First-principles data

| formula | symmetry | system | method | remark | result |
|---|---|---|---|---|---|
| Ag | Fm-3m | Pb on Ag's site at the coherent twin boundary on (111), relative to its site in the bulk | r2SCAN (VASP) | not checked against measurements | site energy at 0.0 Å from the fault center (hexagonal stacking) -0.023 eV; site energy ΔE in a cubic (ABC) stacking environment, 2.4 Å from the central plane of the planar defect -0.008 eV; site energy ΔE in a cubic (ABC) stacking environment, 4.8 Å from the central plane of the planar defect 0.001 eV |
| C | Fd-3m | Se on C's site at the intrinsic stacking fault on (111), charge 0, relative to its site in the bulk | r2SCAN (VASP) | not checked against measurements; a lower structure may be missing | site energy at 0.3 Å from the fault center (hexagonal stacking) -0.717 eV; site energy at 1.8 Å from the fault center (hexagonal stacking) -0.419 eV; site energy ΔE in a cubic (ABC) stacking environment, 2.3 Å from the central plane of the planar defect -0.451 eV; site energy ΔE in a cubic (ABC) stacking environment, 3.9 Å from the central plane of the planar defect 0.243 eV; site energy ΔE in a cubic (ABC) stacking environment, 10.1 Å from the central plane of the planar defect 0.002 eV |
| Cu | Fm-3m | solute Bi on the (100) surface, unreconstructed, with the step along [011], on the vicinal (9 -1 1) surface with terraces 11.4 Å wide, one Bi per 7.6 Å of step, relative to Bi in place of a top-layer Cu atom in the terrace's middle | PBEsol | not checked against measurements; the guest largely left this site as it relaxed | E_site (solute replacing top-layer Cu at the step foot) 0.79 eV |
| BP | F-43m | Ti on B's site at the coherent twin boundary on (111), a rotation twin, charge +1, relative to its site in the bulk on the polar fault's lower-energy side | HSE06 on r2SCAN geometries (VASP) | not checked against measurements; uncertain by about 0.005 eV from the potential step across the fault | relative defect energy ΔE at a hexagonal (h) site 1.0 Å from the fault mid-plane towards the anion-polar face 0.187 eV; relative energy of the site with local cubic stacking 1.6 Å from the fault midplane on the cation-face side -0.258 eV |
| Ge | Fd-3m | interstitial O at the coherent twin boundary on (111), charge 0, relative to its lowest site in the bulk | HSE06 on r2SCAN geometries (VASP) | not checked against measurements | E_seg (0.0 Å from the fault midplane, coordinated by 2 Ge) -0.096 eV |
| CdSe | P63mc | Ga on Cd's site at the I2 stacking fault on (0001), charge +1, relative to its site in the bulk on the polar fault's lower-energy side | HSE06 on r2SCAN geometries (VASP) | not checked against measurements; uncertain by about 0.01 eV from the potential step across the fault | relative energy of the site with local cubic stacking 0.4 Å from the fault midplane on the cation-face side 0.022 eV; site energy E_site in cubic (ABC) stacking at a distance of 3.1 Å from the central plane of the fault in the anion-face direction -0.005 eV |